Compound	Symmetry	System	Functional	Remark	Result
Al(C2H5)2Cl(ads) on Al3Ta(110) with Al termination	-	-	detailed balance with unit sticking on rev-vdW-DF2	this method missed its lab check on binding energies; some starts fell apart, so it may be short-lived	log10(k_des/s⁻¹) at 200 °C 0.6
equiatomic cobalt-iron	Pm-3m, no. 221	sheared along [001] on (110), cell otherwise free to relax	DFT-PBEsol	-	energy increase ΔE relative to the unsheared crystal at 1.4% shear strain 1.0 meV per atom; energy increase ΔE relative to the unsheared crystal at 3.5% shear strain 6.1 meV per atom; energy increase ΔE relative to the unsheared crystal at 7% shear strain 24.1 meV per atom; energy increase ΔE relative to the unsheared crystal at 10.5% shear strain 52.8 meV per atom; energy increase ΔE relative to the unsheared crystal at 14% shear strain 90.4 meV per atom; energy increase ΔE relative to the unsheared crystal at 17.5% shear strain 134.9 meV per atom